First-principles data

HSE06 on r2SCAN geometries gives a Zn atom (bonded to 4 O; 2.44 Å from the defect) (the lower in coupling of 2 such) at an O vacancy holding two H (charge +2; as one H on metal and a hydroxyl; the missing O was bonded to 3 In and 1 Zn; nearest metals Zn at 1.7 Å, In at 2.0 Å, In at 2.6 Å, In at 3.0 Å and In at 3.6 Å) in In-Zn-O in the amorphous phase (In:Zn at. ratio 1:3) (remark: such values missed their lab check; a learned potential made the glass) a zinc-67 quadrupolar coupling C_Q of 20.9 MHz. r²SCAN gives a Zn atom (bonded to 4 O at 1.93 to 1.99 Å) in Ga-Zn-O in the amorphous phase (Ga:Zn at. ratio 2:1) (quenched structure 8, no defects) (remark: such values missed their lab check; a learned potential made the glass; the sign means little, as η is near 1) a zinc-67 quadrupolar coupling C_Q of -11.0 MHz and an EFG asymmetry parameter η of 0.95.